- Hf$_{3}$Mn (No. 71): r2SCAN meta-GGA mean Bader atomic volume of hafnium 18.5 Å3, mean Bader atomic volume of manganese 20.5 Å3
- Ta$_{2}$NbAl$_{2}$ (No. 127): r2SCAN meta-GGA NN Al–Al separation 2.47 Å, NN Ta–Al separation 2.63 Å, NN Nb–Al separation 2.75 Å
- La$_{3}$Sn$_{4}$Bi (No. 140): r2SCAN meta-GGA mean ε2 over 800–2500 nm (interband only, no Drude term) 31
- LaNiCuAs$_{2}$ (No. 119): r2SCAN meta-GGA formation energy per atom -0.81 eV per atom
- Ti$_{6}$SiTe$_{2}$ (No. 189): r2SCAN meta-GGA hyperbolic spectral bandwidth Δ(ħω) 0.00 eV, mean ε2 over 800–2500 nm (interband only, no Drude term) 41
- Ag$_{3}$PdBr$_{2}$Cl$_{6}$ (No. 12): r2SCAN meta-GGA magnetic moment 0.03 μ_B/atom
- ZrCo$_{2}$RuB (No. 123): r2SCAN meta-GGA Bader partial charge averaged over Zr sites 1.72 e, Bader partial charge averaged over Co sites -0.27 e, Bader partial charge averaged over Ru sites -0.73 e, Bader partial charge averaged over B sites -0.45 e
- RbVBr$_{3}$ (No. 194): HSE06 hybrid DFT magnitude of the largest V magnetic moment within atomic spheres 2.54 μ_B; vs measured: ordered moment = 1.5 μB (hexagonal, for V, extrapolated to 0 K)
- Nb$_{2}$Ni$_{9}$Au (No. 123): r2SCAN meta-GGA modulus of rigidity 93.9 GPa, elastic modulus (E) 246 GPa, Poisson ratio 0.31, calculated density 10.4 g/cm^3, bulk modulus 217 GPa, universal anisotropy factor A$_{U}$ 0.37
- TiRh2Al3 (P4/mmm): r2SCAN meta-GGA NN Rh–Al separation 2.57 Å, NN Ti–Al separation 2.82 Å
- ZrZnAl (P-6m2): r2SCAN meta-GGA wavelength at the reflectance minimum 420 nm, reflectivity at the dip 41 %
- CaTi2Pt2 (I4/mmm): r2SCAN meta-GGA elastic constant C$_{11}$ 191 GPa, elastic constant C$_{12}$ 84.4 GPa, elastic constant C$_{13}$ 97.0 GPa, elastic constant C$_{33}$ 168 GPa, elastic constant C$_{44}$ 39.3 GPa, elastic constant C$_{66}$ 49.2 GPa
- MgAu$_{2}$Al (No. 123): r2SCAN meta-GGA formation energy per atom -0.47 eV per atom
- KPuVO$_{5}$ (No. 15): r2SCAN meta-GGA effective electron mass in the c direction 1.7 mₑ, electron effective mass along b 12 mₑ, effective electron mass along a* 15 mₑ
- FePtAl2 (P4/mmm): r2SCAN meta-GGA magnitude of the Fe spin magnetic moment with spin-orbit coupling 2.25 μ_B, total spin magnetic moment with spin-orbit coupling 2.01 μB per formula unit
- Ti$_{5}$TaAl$_{4}$ (No. 123): r2SCAN meta-GGA total spin magnetic moment with spin-orbit coupling 0.80 μB per formula unit
- Sc3Pd2Au3 (P-62m): r2SCAN meta-GGA CIELAB lightness 76, CIELAB a* -2, b* coordinate in CIELAB colour space 4, CIELAB chroma C* 5
- Ho2In (P63/mmc): r2SCAN meta-GGA occupation n_5d per Ho atom 2.0, centroid of the occupied Ho 5d PDOS (E$_{F}$ = 0) -1.54 eV, occupation n_5s per In atom 1.1, centroid of the occupied In 5s PDOS (E$_{F}$ = 0) -5.82 eV, occupation n_5p per In atom 2.5, centroid of the occupied In 5p PDOS (E$_{F}$ = 0) -1.80 eV
- HfTa$_{5}$B$_{4}$ (No. 83): r2SCAN meta-GGA occupation n_5d per Hf atom 3.1, centroid of the occupied Hf 5d PDOS (E$_{F}$ = 0) -2.13 eV, occupation n_5d per Ta atom 3.9, centroid of the occupied Ta 5d PDOS (E$_{F}$ = 0) -2.51 eV, occupation n_2p per B atom 2.6, centroid of the occupied B 2p PDOS (E$_{F}$ = 0) -3.52 eV
- KHgRu2O8 (P-1): r2SCAN meta-GGA volume 15.6 Å3/atom
- Y$_{2}$Ir$_{3}$Si (No. 166): r2SCAN meta-GGA bulk modulus B$_{0}$ 188 GPa
- K$_{3}$NbO(AsO$_{4}$)$_{2}$ (No. 62): r2SCAN meta-GGA mean Bader atomic volume of potassium 19.7 Å3, mean Bader atomic volume of niobium 9.4 Å3, mean Bader atomic volume of arsenic 8.2 Å3, mean Bader atomic volume of oxygen 16.9 Å3
- CsKVCl$_{6}$ (No. 8): r2SCAN+U+rVV10 occupation n_3p per Cl atom 5.5, Cl 3p-band center vs. VBM (occupied states) -2.00 eV
- CsCuSe$_{4}$ (No. 19): r2SCAN+rVV10 bulk modulus B$_{0}$ 19 GPa
- NH4NiPO4·6H2O (#31): r2SCAN+U+rVV10 mean Bader atomic volume of nitrogen 17.2 Å3, mean Bader atomic volume of hydrogen 1.8 Å3, mean Bader atomic volume of nickel 8.9 Å3, mean Bader atomic volume of phosphorus 2.8 Å3, mean Bader atomic volume of oxygen 16.8 Å3
- In3SnBi2 (C2/c): r2SCAN+rVV10 volume 29.0 Å3/atom
- strontium tetrafluoroberyllate (No. 14): r2SCAN meta-GGA Be quadrupolar coupling constant C$_{Q}$ (absolute value) 0.122 MHz, Be NQR frequency ν$_{NQR}$ (highest line) 0.062 MHz
- La$_{8}$RhIr$_{3}$Au$_{3}$ (No. 166): r2SCAN meta-GGA CIELAB lightness 72, CIELAB a* 7, b* coordinate in CIELAB colour space 5, CIELAB chroma C* 9
- L10 TiGa: r2SCAN meta-GGA Re(ε) at 633 nm 2.9, absorptive part ε$_{2}$ of the complex permittivity for 633 nm light 17
- WMnCo$_{2}$ (No. 225): r2SCAN + SOC net spin magnetization 1.54 T
- Hf$_{2}$Au (No. 139): r2SCAN meta-GGA density of electronic states at ε$_{F}$ 0.28 per eV per atom
- HfZr$_{2}$TaN (No. 123): r2SCAN meta-GGA occupation n_2p per N atom 4.1, centroid of the occupied N 2p PDOS (E$_{F}$ = 0) -4.78 eV